Compound & Functional & TS bond distance of the cleaving C–C bond [Å] & Magnitude of the imaginary frequency at the transition state in the rigid-slab approximation [cm-1] & Q$_{ads}$^TS (Bader, net) [e] & ΔZPE‡ (forward) [eV] \\
\hline
surface reaction CCHCHC_ads → CHCHC_ads + C$_{ads}$ over Ir(111) & rev-vdW-DF2 & 2.13 & 428 & -0.78 & -0.07 \\